DFT results

transition-state theory on r²SCAN+rVV10 run on amorphous hydrogenated silicon carbonitride (a-SiCN:H) containing 39 at.% hydrogen (Si36N22C28H54 model), reaction Si-N + H2O → Si-OH + H-N of one molecule with one Si-N bond, one 1.75 Å Si-N bond singled out for a low TS, attacked Si center bearing 1 H and 3 N, outgoing N attached to 3 Si with its other bonds 113° and 122° from the one that breaks (remark: not checked against measurements; the glass is a bond-switching model; the highest of 2 saddles; no tunnelling or back reaction) finished: base-10 logarithm of the ZPE-inclusive rate prefactor in s⁻¹ at 900 °C = 11.1